Computed values

Within HISS, the (100) surface of VRh [Cmmm] (8.6 Å film) (remark: doubtful: it includes the strain energy of another functional's geometry) is found to have a γ_surf of 3.36 J/m².
IrSbTe [P213] was studied in HSE06 hybrid DFT, where its lattice parameter along the a axis equals 6.403 Å, its theoretical density equals 11.17 g/cm3, its mean NN distance equals 2.650 Å and its Te–neighbour distance averaged over the 4 closest atoms equals 2.695 Å. Experiment gives it a = 6.397 Å (pyrite type, 298 K, ordered) and a density of 11.2 g/cm³ (pyrite type, 298 K, ordered, X-ray density).
A zirconium substitutional on bismuth in tetradymite-type Bi2Te2Se [R-3m] (1 out of 14) was studied in r²SCAN+rVV10 (remark: doubtful: it includes the strain energy of another functional's geometry), where its substitution energy E_sub equals -1.89 eV.
Within DFT-LDA, VNi [P4/nmm] is found to have a N(E) within ~0.4 eV of E_F of 0.982 states/eV per atom.
Pd2AsTe (010) [P21/c] (9.7 Å thick layer) was studied in HSE12s, where its vacuum work function equals 5.10 eV.
Within DFT-LDA, a carbon substitutional on nitrogen in Ca2IrInN [P4/mmm] (1 out of 6) (remark: doubtful: it includes the strain energy of another functional's geometry) is found to have a substitution energy E_sub of 1.95 eV.
Within DFT (PBEsol), Ti3SiO (110) [Cmcm] (9.0 Å thick layer) is found to have a N(E) within ~0.2 eV of E_F of 0.766 states/eV per atom.
WPt2Cu [P4/mmm] was studied in PET-MAD-S 1.6 (machine-learned potential), where its wavenumber of the lowest-lying optical phonon at the Brillouin zone centre (negative if imaginary) equals 96.37 cm^-1.